First-principles data

formula & symmetry & theory & result \\
\hline
Co3Mn3Sn2O16 & Cm & r2SCAN+U & volume 10.7 Å³/atom \\
La₃Co₄P₄ & Immm & r²SCAN & electrons per atom (filled shells, La 5d) 2.3; electrons per atom (filled shells, La 4f) 0.2; band centre from the Fermi level (filled shells, La 4f) -1.82 eV; electrons per atom (filled shells, Co 3d) 8.0; band centre from the Fermi level (filled shells, Co 3d) -1.64 eV; electrons per atom (filled shells, P 3p) 3.7 \\
SrNi2Ga5 & Immm & r²SCAN & field gradient Vzz (Sr) 4.57 ×10²¹ V/m²; field gradient's asymmetry (Sr) 0.02; quadrupole coupling size (Sr) 33.7 MHz; highest NQR line (Sr) 5.62 MHz; field gradient Vzz (Ni) -0.53 ×10²¹ V/m²; field gradient's asymmetry (Ni) 0.24 \\
La₄MgZn₂ & R3̄m & r²SCAN & resistivity times mean free path along worst axis 25.5 ×10⁻¹⁶ Ω m²; spin polarisation of current 2 % \\